crystal & space group & system & method & remark & result \\
\hline
aminated monoclinic HfO2(001), with 3.8 bridging NH2 and 3.8 bridging OH per nm², after adding 3.8 HF per nm² & - & one impact of a neutral 25 eV Ar atom, incident along the normal, on a line that passes 0.12 Å from F 0.3 Å above the top and 1.94 Å from Hf 0.8 Å below the top, slab at 0 K, at the moment of the greatest force on the projectile & RPBE on r2SCAN geometries & not checked against measurements; one trajectory, not a mean & E$_{pot}$ − E$_{pot}$(slab at rest, projectile at ∞) 9.70 eV \\
zinc blende boron arsenide & - & C$_{\mathrm{As}}$-V$_{\mathrm{B}}$ complex, charge 0, C3v symmetry, local vibrational mode: the highest of 5, 2-fold degenerate & r²SCAN & another spin is lower in r2SCAN & kinetic energy distribution (KED) fraction for the C atom in the defect 0.59; fraction of the mode's kinetic energy on a B atom 1.62 Å from the defect's C atom (largest fraction among 3 such atoms) 0.13; kinetic energy fraction of the mode localized on the 2nd largest contributor of the 3 B neighbors at 1.62 Å from the defect C 0.13; mode KE fraction on one B at 1.62 Å from defect C (3rd highest of 3 values) 0.13 \\
elementary reaction AlH(CH$_{3}$)$_{2}$* → AlH(CH$_{3}$)* + CH$_{3}$* on the Al-terminated (001) surface of θ-phase CuAl$_{2}$ with chlorine preadsorbed at 9.6 atoms/nm² & - & A = 1.46 nm² & harmonic transition-state theory on r2SCAN+rVV10//rev-vdW-DF2 & the same calculation in rev-vdW-DF2 missed its lab check on clean surfaces' barriers; the layer has a lower arrangement that the search missed; the barrier may be too high, as the path starts above the reactants' lowest state; the surface itself rearranges; the layer rearranges into a higher form than its reference, and a lower one may exist; may include a further rebuilding of the surface; any barrier to entering the layer is left out & log10 of the reactive uptake coefficient at 300 °C, excluding site blocking by the layer -6.9 \\
a free-standing (100) film of 6 cation layers cut from non-polar orthorhombic (Pbcn) ZrO2 & - & indexed on a 5.0 × 5.6 × 5.2 Å cell, bare & r2SCAN+rVV10 & not checked against measurements; the Pbcn crystal isn't quite a minimum; it may have no barrier to the lower form; only metastable; the k-mesh can miss a band edge & electron affinity measured from the bulk E$_{C}$ to the mean of the two surface vacuum levels 2.81 eV \\
cubic copper & Fm-3m & Ga solute atom at the (100) surface, (9 -1 1) vicinal slab, no reconstruction, steps ∥ [011], terraces 11.4 Å across, 1 Ga/7.6 Å of step, Ga-for-Cu substitution in the surface layer at the step foot & GGA-PBEsol & - & vertical distance above the unrelaxed step edge -1.54 angstrom; in-plane offset Δx from the unrelaxed step edge in the step-down direction 1.43 angstrom; d$_{min}$(Ga-Cu) 2.45 angstrom \\
reaction of the HF$_{2}$⁻ anion with Sn(OH)$_{3}$–OSn(OH)$_{3}$ (model compound for SnO$_{2}$) that cleaves the Sn–O linkage in water & - & extra explicit waters: 2, etchant: 1 M, path: new group binds to the metal first & r2SCAN-D4/SMD//B3LYP-D4 & this method missed its lab check; includes the metal's uptake of water; the metal may hold too few waters; forms with a further bridge, which can be much lower, were left out & Gibbs free energy change from the separated reactants to the product complex at 25 °C -115.6 kJ/mol \\
clean Pt(111) & - & C atom (bonded to H and 2 C, and to Pt of the surface; one of 5 alike) of intact adsorbed aniline, θ = 0.94 nm⁻² & r2SCAN ΔSCF on r2SCAN+rVV10 geometries & its lab check passed, but had no case like this & BE(C 1s) relative to the Fermi edge with single-line experimental calibration 284.45 eV \\
a-InZnO (In:Zn = 2:1) & - & In atom (bonded to 5 O; 3.75 Å from the defect) at interstitial H (charge -1; as a hydroxyl; nearest metals In at 2.4 Å, In at 2.7 Å, In at 2.7 Å, In at 3.3 Å and In at 3.4 Å) & LAK on r2SCAN geometries & such values missed their lab check, which had only other elements; a learned potential made the glass; it may ionize in a larger cell; metals trap two of the electrons, and in HSE06 such forms are almost never as stable as charge +1; the sign means little, as η is near 1 & indium-115 quadrupolar coupling C_Q -226 MHz \\
amorphous In-Zn oxide (In:Zn = 1:3) & - & In atom (bonded to 4 O; 3.66 Å from the defect) at an O vacancy with one H 2.5 Å away (charge -1; as H on metal; the missing O was bonded to 1 In and 3 Zn; the metals nearest to the vacant site are Zn at 1.5 Å, Zn at 1.7 Å, In at 2.1 Å, Zn at 2.1 Å and Zn at 3.1 Å) & LAK on r2SCAN geometries & such values missed their lab check, which had only other elements; a learned potential made the glass; it may ionize in a larger cell; metals trap two of the electrons, and in HSE06 such forms are almost never as stable as charge +1; the sign means little, as η is near 1 & indium-115 quadrupolar coupling C_Q -157 MHz \\
single niobium atom on the ruthenium (0001) surface covered by a full monolayer of hydrogen at fcc hollow sites & - & - & rev-vdW-DF2 & the same calculation in r2SCAN+rVV10 missed its lab check on barriers; the adatom is metastable, as it's lower once it enters or rearranges the surface; it may sink or react before it hops & activation energy for adatom hopping along the easiest direction 0.809 eV \\
Mo(CO)6 adsorbed on bare GaAs(110) & - & coverage 0.74 per nm², intact & ωB97M-V//r2SCAN+rVV10 & the same calculation in r2SCAN+rVV10 missed its lab check & adsorption energy (negative if bound) -0.66 eV \\
Ge(100)(2×1) with two H atoms per dimer (one on each Ge) & - & etch step (*Ge)GeI3 → *GeI + GeI2(g) (GeI2 leaving; once the site has reacted with 2 HI), in-plane cell area of 1.28 nm² & r2SCAN+rVV10 & this method missed its lab check on desorption; may include the relief of strain in an etched pit & net energy change of the reaction ending in isolated products 1.01 eV; energy required to desorb the volatile reaction product 0.71 eV \\
Mo in place of one Ti atom 4.2 Å below the Si-terminated C49-TiSi2(021) surface & - & axes a < c < b & rev-vdW-DF2 & the real surface would probably be partly covered by its own adatoms & height of the molybdenum atom over the uppermost atoms of the pristine surface -4.21 angstrom; Δr(Mo) relative to the lattice site 0.07 angstrom; shortest Mo–Si distance 2.57 angstrom; AIM atomic charge q_Mo 0.21 e; largest host-lattice atomic displacement u$_{max}$ 0.09 angstrom \\
cleavage of the Si–Ge bond by HF in water for the SiH$_{2}$(GeH$_{3}$)-GeH$_{3}$ cluster model of SiGe & - & +1 explicit H2O, [etchant] = 1 M, associative route & ωB97M-V/SMD//B3LYP-D4 & this method missed its lab check & G$_{rel}$ of the reactant complex (RC) at 25 °C, with the infinitely separated reactants set to zero 28.1 kJ/mol; free energy ΔG of the reaction intermediate referenced to infinitely separated reactants (adduct, 25 °C) 130.6 kJ/mol; Gibbs free energy of TS2 (Si–Ge bond cleavage with H transfer) relative to the separated reactants at 25 °C 133.9 kJ/mol \\
amorphous InGaZnO$_{4}$ with 6.9 OH/nm² & - & band of the antisymmetric W-F stretch of F bonded to W (mixed with the W-O stretch of OH bonded to Ga and W; the lower in wavenumber of 2 such; one mode per cell) at the reacting site before the step O-WF5* + H2O → O-WF4(OH)* + HF (earlier: WF6 binds at O-H and loses F as HF), simulation cell of 1.2 nm² & rev-vdW-DF2 & not checked against measurements; one small patch, and a learned potential made the glass; less sure, as it couples to atoms that were held & surface-normal component of the infrared intensity per cell 4.7 km/mol \\
amorphous Al$_{2}$O$_{3}$ with 7.2 OH groups/nm² & - & N atom (bonded to 2 C and Zr, and to Al of the surface) of intact adsorbed Zr(NEtMe)4, θ = 0.45 nm⁻² & HSE06 ΔSCF on r2SCAN+rVV10 geometries & its lab check passed, but had no case like this; one small patch, and a learned potential made the glass; the surface is metastable, as it has a lower form; at best metastable, as a reacted form is lower; a bond of the surface opens & N 1s core ionization energy (relative to the vacuum level of the surface with no adsorbate, calibrated using one experimental peak) 403.46 eV \\
dangling bond of O3≡Si• type near the SiO$_{2}$/Si$_{0.75}$Ge$_{0.25}$(001) interface (Si$_{0.75}$Ge$_{0.25}$ strained to Si) & - & 3.6 Å into the amorphous SiO2 from interface 2, total charge 0, reaction: Si• + H2S → Si-SH + H & RPBE & one path at one site in one model; no saddle lies above both ends; not checked against measurements & energy of the transition state with respect to the neutral dangling bond plus free H$_{2}$S 0.64 eV \\
bulk BP (F-43m) in which Si substitutes for 3.12% of the B (N_Si = 1.3×10²¹ cm⁻³) & - & periodic dopants in charge state q = 0, undoped lattice parameters from r2SCAN & r²SCAN & not checked against measurements & mean lattice strain Δa/a on cell relaxation 0.507 %; (Δa/a)/N$_{dopant}$ 3.78 Å³; calculated energy gap change attributable purely to doping-induced lattice strain 0.021 eV \\
H-covered Si(110) with one adatom bound to each topmost Si & - & etch step (*Si)(*SiH)2SiH + H2O(g) + NH3(g) → (*Si)(*SiH)2Si(OH) + H2(g) + NH3(g) (H2O replacing H, with NH3 as the proton's relay), in-plane cell area of 1.25 nm² & r2SCAN+rVV10 & - & Si-O distance at the transition state (a bond that the reaction forms) 1.75 Å; N-H distance at the transition state (a bond that the reaction forms) 1.04 Å; H-H distance at the transition state (a bond that the reaction forms) 1.29 Å; scissile O–H bond length in the transition structure 1.81 angstrom; scissile N–H bond length in the transition structure 1.11 angstrom; scissile Si–H bond length in the transition structure 1.62 angstrom \\
bare Mo(110) & - & Ru atom (bonded to 6 C, and to 4 Mo of the surface) of intact adsorbed RuCp2, coverage 0.89 per nm² & RPBE ΔSCF on r2SCAN+rVV10 geometries & its lab check passed, but had no case like this; partly dissociated, with a bond stretched by over 18%; its calibration, in a metal, may not carry over; less sure for a transition metal in a compound & BE(Ru 3d5/2) relative to the Fermi edge with single-line experimental calibration 279.76 eV \\
gas-phase ion-pair formation e⁻ + LaCl2(OtBu) → LaCl2⁺ + OtBu⁻ + e⁻ & - & - & B2GP-PLYP-D3(BJ)//ωB97X-D3(BJ) & not checked against measurements & thermodynamic energy threshold E$_{thr}$ at 0 K 9.24 eV \\
B diffusion along the Σ3 (110) twist grain boundary in bcc W & - & - & r²SCAN & this method missed its lab check & E$_{m}$ of interstitial B along [1-12] 2.04 eV; E$_{m}$ of interstitial B along [1-1-1] 2.57 eV \\
trigonal tantalum hemicarbide & P-3m1 & Ge dissolved, rich limits from the elemental reference phases or the onset of spontaneous vacancy formation, neglecting secondary compound phases & optB86b-vdW on r2SCAN geometries & not checked against measurements & activation energy for interstitial diffusion at equilibrium under Ta-rich conditions, referenced to the most stable site 5.07 eV; activation energy for interstitial diffusion at equilibrium under C-rich conditions, referenced to the most stable site 5.76 eV \\
a-GaZnO (Ga:Zn = 1:1) & - & Ga atom (bonded to 4 O; 3.60 Å from the defect) at interstitial H (charge +1; as a hydroxyl; nearest metals Ga at 2.4 Å, Zn at 2.4 Å, Ga at 3.0 Å, Zn at 3.1 Å and Zn at 3.5 Å) & HSE06 on r2SCAN geometries & such values missed their lab check; a learned potential made the glass & ⁷¹Ga quadrupole coupling C_Q (eQV_zz/h) -13.9 MHz \\